Calculated properties

bare Pt(111), ordered monolayer of the amine C10H6F17N (R-NH2 → RNH2*, R = 1H,1H,2H,2H-perfluorodecyl) by BEEF-vdW on rev-vdW-DF2 geometries (remark: this kind of calculation missed its lab check) → grafting density giving the lowest per-molecule energy (of 2.5, 3 and 3.75) 2.50 molecules/nm²
alpha-Al2O3 (space group R-3c), F on O's site next to Hf on Al's site, charge -1, spin 1/2, about C1 symmetry, nucleus: Al with 1 F at 1.76 Å and 5 O at 1.93 to 2.01 Å, 3.01 Å from the atom with the most spin by HSE → ²⁷Al quadrupolar coupling constant -4.79 MHz, ηQ 0.19, net spin within the atom's Voronoi cell 0.071 electrons, PAW-sphere s spin population of the atom 0.007 electrons, l = 1 component of the spin population in the atom's PAW sphere 0.012 electrons, d-projected spin magnetization within the atom's PAW sphere 0.007 electrons
Cu (space group #225), Ru-Ti complex formed by replacing two Cu atoms with one Ru and one Ti, 108-site supercell, pair separation 4.40 Å, lattice-site separation 4.37 Å, 2 common host neighbors by r²SCAN (remark: this method missed its lab check on indium's pairs in Cu and Ag; the interaction reaches far, so further shells and periodic images may matter) → binding energy of the complex (positive if association is favoured) 0.091 eV
amorphous HfAl2O5, one N2 molecule, at one cell's bottleneck, in a ring of 3 Al, 1 Hf and 4 O atoms, centred 1.99 Å from the nearest atom of the undisturbed glass, closest contact N to O 2.11 Å by r2SCAN on r2SCAN+rVV10 geometries (remark: not checked against measurements; a learned potential made the glass; bonds of the glass change; for the intact gas, which may also react with the glass; the gas is partly an ion, which semilocal DFT favours; a lower path may be missing) → permeation energy barrier ΔE_perm (top of the easiest pathway through the glass, with the free gas as zero) 4.97 eV, energy barrier for diffusion along the easiest path through the glass (highest point minus lowest-energy site) 3.87 eV